First-principles data

We ran LAK on r²SCAN geometries on Si3Ge (P-4m2) with P on 6.25% of the Ge sites (7.5×10²⁰ cm⁻³) (ordered alloy, periodic array of neutral dopants, at the undoped r2SCAN lattice, no spin-orbit coupling) (remark: the same calculation in HSE06 missed its lab check) and found that its theoretical Δ(E_C − E_V) on doping for the host-like band edges is -0.011 eV. We ran r²SCAN-D4//ωB97X-D3(BJ) on the gas-phase dissociation Ir(CO)(PMe3) → Ir(PMe3) + CO (remark: not checked against measurements) and found that its ΔE_diss(0 K) is 2.60 eV. When a Zn atom (bonded to 4 O; 3.97 Å from the defect) (the higher in coupling of 2 such) at an O vacancy holding one H (charge -1; as H on metal; the missing O was bonded to 2 Ga and 1 Zn; nearest metals Ga at 1.6 Å, Ga at 1.7 Å, Zn at 2.1 Å, Zn at 2.6 Å and Zn at 3.5 Å) in amorphous GaZnO_x (Ga/Zn = 1/2) is calculated with r2SCAN (remark: such values missed their lab check; a learned potential made the glass; metals trap two of the electrons, and in HSE06 such forms are almost never as stable as charge +1), the C_Q (e²qQ/h) of ⁶⁷Zn is 30.3 MHz and the quadrupolar asymmetry is 0.48. We ran harmonic transition-state theory on RPBE//rev-vdW-DF2 on the reaction SiIN(C(CH3)(NCH3))(CH3)* → Me-amd* + SiI* on Ni-terminated δ-Ni2Si(100) (axes b < a < c) (Me-amd: N,N'-dimethylacetamidinate) (remark: an adsorbate has partly split) and found that its log10 of the rate constant of the forward reaction in s⁻¹ at 200 °C is 6.8, its log10 of the rate constant of the forward reaction in s⁻¹ at 300 °C is 7.8 and its log10 of the rate constant of the forward reaction in s⁻¹ at 400 °C is 8.5. We ran transition-state theory on ωB97M-V//r²SCAN+rVV10 on HfCl4 adsorbed on a full inhibitor layer of CF3COOH (bound by CF3COOH + OH* → C2O2F3* + H2O; 4.2 per nm²), less one molecule per cell, on OH-terminated amorphous HfO2 (6.7 OH nm⁻²) (10 Pa gas pressure, 1.19 nm² cell) (remark: not checked against measurements; one patch of a glass that a learned potential made; with estimated vibrations) and found that its log10 θ_eq of the intact molecule at 250 °C, neglecting reactions is -5.7. We ran rev-vdW-DF2 on the reaction RuCp2* + O* → Ru(cyclo[CCHCHCHCH])(Cp)* + OH* on Ru(10-11) (remark: this method puts whole depositions too far uphill) and found that its reaction energy with each species adsorbed separately is -2.41 eV. We ran r²SCAN+rVV10 on Pca2₁ ZrO2 with 6.25% In on cation sites, compensated by vacancies on 1.56% of O sites ((001)-oriented film, ε = +2% (biaxial), one Zr30In2O63 special quasirandom structure, monodomain, x1 along the long cell axis, x3 along P referenced to fluorite) (remark: not checked against measurements) and found that its e33 is -1.97 C m⁻², its e31 is -2.72 C m⁻², its e32 is -1.91 C m⁻², its e15 is -0.41 C m⁻² and its e24 is 0.56 C m⁻². We ran r2SCAN on a Zn atom (bonded to 4 O; 2.96 Å from the defect) at an O vacancy holding one H (charge -1; as H on metal; the missing O was bonded to 2 In and 2 Zn; nearest metals In at 1.7 Å, Zn at 1.9 Å, Zn at 2.0 Å, Zn at 2.6 Å and Zn at 3.3 Å) in amorphous 1:1:2 indium-gallium-zinc oxide (remark: such values missed their lab check; a learned potential made the glass; it may ionize in a larger cell; metals trap two of the electrons, and in HSE06 such forms are almost never as stable as charge +1; includes a lasting rearrangement of the glass) and found that its C_Q (e²qQ/h) of ⁶⁷Zn is 19.7 MHz and its quadrupolar asymmetry is 0.72. When the process BH(OH2)(g) + e⁻ → B(OH2)(g) + H⁺(g) + 2e⁻ is calculated with r²SCAN-D4//ωB97X-D3(BJ) (remark: not checked against measurements; a structure keeps a stray imaginary mode; the neutral has a lower form), the thermochemical threshold E_th(0 K) is 17.06 eV. We ran HSE06 on a regular Si-Si bond with added F near the interface of SiO2 on Si(001) (0.2 Å into the amorphous SiO2 from interface 2) (remark: one site in one model; not checked against measurements) and found that its passivation energy relative to F2 molecules (negative if exothermic) with the Fermi level at Si midgap is -2.73 eV and its defect passivation energy with HF as the reactant and 1/2 H2 as the byproduct (Fermi energy at the center of the silicon bandgap, negative if exothermic) is 0.17 eV. When the gas-phase ion-pair formation e⁻ + Ir(allyl)(CO)2 → Ir(allyl)(CO)⁻ + CO⁺ + e⁻ is calculated with ωB97M-V//ωB97X-D3(BJ) (remark: not checked against measurements), the thermochemical threshold E_th(0 K) is 15.51 eV. We ran r²SCAN+rVV10//rev-vdW-DF2 on the surface reaction MoF(ads) → Mo(ads) + F(ads) on Mo(111) (remark: this method puts whole depositions too far uphill) and found that its reaction energy with each species adsorbed separately is 0.43 eV. We ran ωB97M-V/SMD//B3LYP-D4 on the third intermediate in the aqueous cleavage of the Si-O bond of SiF3-OSiH3 (a cluster model of SiO2) by F⁻ (3 further explicit waters, etchant at 1 mol/L, associative path; at this point: adduct) and found that its Si-O WBO (bond to leaving group) is 0.34, its IAO charge on the central Si atom is 1.98 e and its charge of the departing O atom in the intrinsic atomic orbital basis is -0.84 e. We ran r²SCAN-D4/SMD//B3LYP-D4 on the aqueous cleavage of the Ge-Si bond of GeHF2-SiH3 (a cluster model of SiGe) by OH⁻ (3 further explicit waters, etchant at 1 mol/L, associative path) (remark: this method missed its lab check; rough, as its top isn't a saddle; ωB97M-V's barriers for Ge and SiGe are far above those from measured etch rates) and found that its maximum Gibbs energy rise from the reactants or any minimum to a later transition state at 25 °C is 129.4 kJ/mol and its log10 of the Eyring rate constant per bond (s⁻¹) at 25 °C and 1 M etchant is -9.9. We ran transition-state theory on rev-vdW-DF2//r²SCAN+rVV10 (no better than guessing on published processes) on the initial uptake of RuO4 after the inhibitor iodoethane (100 Pa; a full layer wherever it stays) on bare Ru(0001) versus methylated amorphous SiO2 (a model of SiOCH), with 2.8 Si-CH3 and 1.4 OH per nm² (precursor at 10 Pa) (remark: this method missed its lab check on sticking probabilities; first steps on ideal surfaces, not a film's selectivity; one patch of a glass that a learned potential made; the slab may have a lower form; this approach missed its lab check on selectivity; uptake on Ru(0001) may be too high; uptake on SiOCH may be too low) and found that its base-10 logarithm of the uptake rate on Ru(0001) relative to SiOCH at 150 °C is 13.8, its base-10 logarithm of the uptake rate on Ru(0001) relative to SiOCH at 250 °C is 11.9 and its base-10 logarithm of the uptake rate on Ru(0001) relative to SiOCH at 350 °C is 10.6. We ran r²SCAN ΔSCF on r²SCAN+rVV10 geometries on a Zr atom (bonded to 4 Cl, and to 3 O of the surface) of intact adsorbed ZrCl4 on clean (0001)-oriented α-Al2O3 surface (adsorbed at a surface density of 0.73 × 10¹⁴ per cm²) (remark: its lab check passed, but had no case like this; its calibration, in a metal, may not carry over; less sure, as electrons probably drifted into a level that the hole pulls down; less sure for a transition metal in a compound) and found that its Zr 3d5/2 core-level binding energy (CLBE, from the surface's pre-adsorption vacuum level, aligned to one measured peak) is 187.99 eV. When zinc blende AlN with In on 16.7% of the cation sites (stress-free, one quasi-random Al40In8N48 cell) is calculated with r²SCAN+rVV10, the unit-cell volume per cation site is 22.24 Å³. When interstitial C at the metastable form of the coincidence interface of tetragonal MoSi2(110) with O-terminated α-quartz SiO2(0001) (A = 1.59 nm² per solute, coincidence lattice of 9:7 surface meshes, azimuthal rotation 19°, SiO2 strained by 4.4% and 4%) is calculated with RPBE (remark: the same calculation in r2SCAN missed its lab check; an idealized interface, with no sites tried inside the SiO2; the partner has distorted; the clean interface may be only metastable; the conductor would break within itself first; the fracture surfaces are metastable; the bare oxygen-rich face may have a lower form), the Rice-Wang change in work of separation per solute atom, solute on the MoSi2 fracture surface (negative if embrittling) is 0.42 eV. When the reaction Al(Me-amd)Cl* → AlCl* + Me-amd* on Al-terminated θ-CuAl2(001) (Me-amd: N,N'-dimethylacetamidinate) is calculated with rev-vdW-DF2 (remark: this method missed its lab check; the saddle has no imaginary mode on a rigid slab), the activation energy (E_a) relative to the adsorbed reactant state is 0.53 eV. When germanium (space group Fd-3m) with a substitutional aluminum concentration of 1.4×10²¹ atoms/cm³ (3.12 at.%) (neutral dopants in a periodic supercell, undoped r2SCAN lattice parameters, without SOC, CBM taken at L) is calculated with HSE06 on r²SCAN geometries (remark: this method missed its lab check), the shift of the absorption onset to higher energy on adding as many holes to the rigid bands of the undoped host is 0.883 eV, the plasma effective mass of holes (undoped host, rigid bands, same carrier density) is 0.318 m0 and the unscreened plasma frequency ħω_p (rigid-band model of the undoped host, same hole density) is 2.44 eV. When HCl adsorbed on a free monolayer of h-BN (coverage 0.74 per nm², intact) is calculated with HSE06-D3//r²SCAN+rVV10 (remark: not checked against measurements), the adsorption energy, defined as E(adsorbate/surface) − E(surface) − E(free adsorbate) is -0.20 eV. When [TiF(OH)3(H2O)2] in aqueous solution (geometry: distorted octahedral, multiplicity: 1) is calculated with ωB97M-V/SMD//B3LYP-D4 with no outer waters, the IAO partial charge of Ti is 1.53 e, the IAO-derived charge of ligand F is -0.58 e, the mean q_IAO per H₂O ligand is 0.13 e, the mean q_IAO per OH ligand is -0.40 e and the IAO partial charge of the most positively charged hydrogen atom is 0.431 e. We ran RPBE//r²SCAN+rVV10 on the reaction SiH4(g) → SiH3* + H* (dissociative adsorption) at the two atoms of one dimer (bare Si and bare Si) on clean 2×1-reconstructed Si(001) surface with one Sb atom at the nearest like surface site to which the reaction site is not bonded (surface cell area 2.36 nm²) (remark: not checked against measurements) and found that its adsorption energy before reaction (negative if bound) is 0.05 eV and its reaction energy ΔE, separated reactants → product is -1.74 eV. We ran B2GP-PLYP-D3(BJ)//ωB97X-D3(BJ) on the gas-phase dissociation CuCl(thf) → Cu(thf) + Cl (thf: tetrahydrofuran) (remark: not checked against measurements) and found that its ΔE_diss(0 K) is 4.88 eV. We ran ωB97M-V/SMD//B3LYP-D4 on the intermediate in the aqueous cleavage of the Ge-Ge bond of GeH(GeH3)(OH)-GeH3 (a cluster model of germanium) by HF2⁻ (3 further explicit waters, etchant at 1 mol/L, direct path with no adduct; at this point: with the bond broken and a new group on the center) and found that its IAO charge on the central Ge atom is 1.08 e, its charge of the departing Ge atom in the intrinsic atomic orbital basis is -0.40 e and its Wiberg bond index of the newly formed Ge–F bond is 0.57. When an In atom (bonded to 5 O; to 6 O without the defect; 3.46 Å from the defect) at interstitial H (charge -1; as H on metal; nearest metals Zn at 1.7 Å, Zn at 1.7 Å, Ga at 2.2 Å, In at 2.8 Å and In at 3.0 Å) in am-InGaZnO4 is calculated with r2SCAN (remark: such values missed their lab check, which had only other elements; a learned potential made the glass; usually not the lowest form at this charge), the nuclear quadrupole interaction constant C_Q(¹¹⁵In) is 255 MHz and the quadrupolar asymmetry is 0.39. We ran r²SCAN on r²SCAN+rVV10 geometries on a C atom (in C2H6GaO3; bonded to 3 H and Ga) of the adsorbed product of the step O-GaMe2* + O3 → O-GaMe(CH2-OOOH)* (earlier: GaMe3 binds at O-H and loses Me as CH4) on α-cristobalite SiO2(101) with 4.9 Q³ silanols/nm² (adsorbed at a surface density of 0.61 × 10¹⁴ per cm²) (remark: the product may have lower forms) and found that its ground-state QTAIM charge of C is -0.42 e, its Bader charge of C with the core hole (hole charge included) is -1.20 e and its extra electrons in the adsorbate's Bader volumes with the core hole relative to the ground state (overestimate of charge transfer) is 0.11. When interstitial Cr in alpha-As2Te3 (C2/m) is calculated with r²SCAN+rVV10 (remark: this charge state isn't settled), the nearest-neighbour distance d_NN of Cr (neighbour: As), charge +3 is 2.60 Å, the nearest-neighbour distance d_NN of Cr (neighbour: Te), charge +2 is 2.78 Å and the nearest-neighbour distance d_NN of Cr (neighbour: As), charge -1 is 2.53 Å. When the dissociation of adsorbed N2H4 into 2 adsorbed NH2 on Rh(111) with 2.0 preadsorbed CH2CHCH2 per nm² (1.01 nm² surface supercell) is calculated with harmonic transition-state theory on optB88-vdW//rev-vdW-DF2 (remark: the same calculation in rev-vdW-DF2 missed its lab check on clean surfaces' barriers; any barrier to entering the layer is left out), the log10 of the probability of reaction per impinging gas molecule at 300 °C, provided the layer does not block it is 0.0. We ran rev-vdW-DF2 on adsorbed Al(N(CH3)2)2F on the Al-terminated (110) surface of γ-TiAl and found that its change in zero-point vibrational energy (ZPVE) upon adsorption is 0.04 eV, its net atoms-in-molecules (AIM) charge of the adsorbate is -1.30 e, its work function change upon adsorption at one adsorbate per 1.37 nm² is -0.70 eV and its highest harmonic vibrational frequency of the adsorbate is 3032 cm⁻¹. We ran r²SCAN on r²SCAN+rVV10 geometries on a C atom (in C2H5S; bonded to 3 H and C) of the adsorbed product of the step EtSH → SEt* + H* (EtSH dissociates at a bond to H) on adsorbate-free W(110) (adsorbed at a surface density of 0.88 × 10¹⁴ per cm²) (remark: the product may have lower forms) and found that its ground-state QTAIM charge of C is 0.03 e, its Bader charge of C with the core hole (hole charge included) is -1.11 e and its extra electrons in the adsorbate's Bader volumes with the core hole relative to the ground state (overestimate of charge transfer) is 0.48. We ran PBEsol on B3 (zinc blende) Al0.67Sc0.33N containing 6.25 at.% substitutional Be (cation-site basis) and 2.08% compensating V_N (N-site basis) (zero external stress, random alloy modelled by one Al29Sc16Be3N47 SQS) (remark: not checked against measurements) and found that its total energy relative to the wurtzite structure is 106.2 meV per formula unit.